Compound	Symmetry	Method	Result
CeGeOZn	P4/nmm, no. 129	r2SCAN	worst-axis resistivity scaling figure of merit ρ0 × λ 433 ×10⁻¹⁶ Ω m²
Sc5Rh4Pd	P4/mmm	r2SCAN	worst-axis resistivity scaling figure of merit ρ0 × λ 24.7 ×10⁻¹⁶ Ω m²
AuCo2Y6	Immm, no. 71	r2SCAN	worst-axis resistivity scaling figure of merit ρ0 × λ 46.2 ×10⁻¹⁶ Ω m²; transport spin polarization Pt 16 %
AgMg5Rh	P4/mmm, no. 123	r2SCAN	worst-axis resistivity scaling figure of merit ρ0 × λ 14.7 ×10⁻¹⁶ Ω m²